With GGA-PBEsol, we obtain for the (100) surface of tetragonal U$_{2}$Rh$_{2}$In [P4/mbm, No. 127] (film thickness 11.3 Å) a density of states N(E) averaged over approximately E$_{F}$ ± 0.2 eV of 2.253 states/eV per atom, a spin polarization near E$_{F}$ of 64.49 % and a largest on-site spin moment of 2.035 μ_B.

With GGA-PBEsol, we obtain for the (10-10) surface of hexagonal Sr$_{6}$PtBi$_{2}$ [P-62m, No. 189] (film thickness 7.6 Å) a density of states N(E) averaged over approximately E$_{F}$ ± 0.2 eV of 0.624 states/eV per atom.

With vdW-DF2, we obtain for the (10-10) surface of rhombohedral BaCa$_{6}$ [R-3, No. 148] (film thickness 9.5 Å) a density of states N(E) averaged over approximately E$_{F}$ ± 0.2 eV of 1.195 states/eV per atom.

With GGA-PBEsol, we obtain for the (101) surface of alpha-iron disilicide (film thickness 7.1 Å) a density of states N(E) averaged over approximately E$_{F}$ ± 0.2 eV of 0.500 states/eV per atom.

Calculations on the (001) surface of orthorhombic CrRh$_{2}$ [Cmcm, No. 63] (film thickness 10.5 Å) with GGA-PBEsol yield a density of states N(E) averaged over approximately E$_{F}$ ± 0.2 eV of 1.216 states/eV per atom.

With r²SCAN, we obtain for AuAg5 [P4/mmm] a density of states N(E) averaged over approximately E$_{F}$ ± 0.2 eV of 0.245 states/eV per atom.

With BEEF-vdW, we obtain for the (001) surface of monoclinic V$_{2}$Mo$_{5}$ [C2/m, No. 12] (film thickness 20.4 Å) a density of states N(E) averaged over approximately E$_{F}$ ± 0.2 eV of 0.657 states/eV per atom.

Calculations on the (100) surface of orthorhombic Sc$_{2}$Pt$_{5}$Zn [Pbam, No. 55] (film thickness 8.3 Å) with HSEsol yield a density of states N(E) averaged over approximately E$_{F}$ ± 0.2 eV of 0.272 states/eV per atom.

Calculations on orthorhombic LaZnAl [Imm2, No. 44] with HSEsol+SOC yield a density of states N(E) averaged over approximately E$_{F}$ ± 0.2 eV of 0.378 states/eV per atom.

Calculations on the (110) surface of cubic Sc$_{2}$PtPd [Fm-3m, No. 225] (film thickness 11.5 Å) with r²SCAN yield a density of states N(E) averaged over approximately E$_{F}$ ± 0.2 eV of 0.624 states/eV per atom.

Calculations on the (101) surface of tetragonal ZrCo$_{2}$Ni$_{4}$ [I4/mmm, No. 139] (film thickness 7.3 Å) with HSE yield a density of states N(E) averaged over approximately E$_{F}$ ± 0.2 eV of 0.387 states/eV per atom, a spin polarization near E$_{F}$ of -6.55 % and a largest on-site spin moment of 2.271 μ_B.

Calculations on a sheet of monoclinic NiCuS$_{4}$ [C2/c, No. 15] (thickness of 2 layers) with r²SCAN (remark: doubtful: the average over energy may be far from the value at the Fermi level itself, and can even change the other way) yield a density of states N(E) averaged over approximately E$_{F}$ ± 0.2 eV of 0.584 states/eV per atom.